Calculated properties

wolframite WNiO₄ by HSE06 (remark: not the ground state) => minimum distance from W to its nearest neighbors 1.789 angstrom, longest W bond length in the first coordination shell 2.115 angstrom